Calculations on an O atom (neighbours Zn at 1.85 Å (which has 4 O), Ga at 2.05 Å (6 O), In at 2.07 Å (6 O), Zn at 2.10 Å (6 O); H at 2.22 Å; 2.22 Å from the defect) at interstitial H (charge -1; as H on metal; nearest metals Ga at 1.5 Å, Zn at 2.5 Å, In at 2.6 Å, Zn at 2.9 Å and In at 3.3 Å) in amorphous phase of InGaZnO4 (270 K/ps quench) with HSE06 on r2SCAN geometries (remark: such values missed their lab check; a learned potential made the glass; usually not the lowest form at this charge) yield a C_Q (e²qQ/h) of ¹⁷O of 1.94 MHz and an asymmetry parameter of the nuclear quadrupole interaction of 0.60.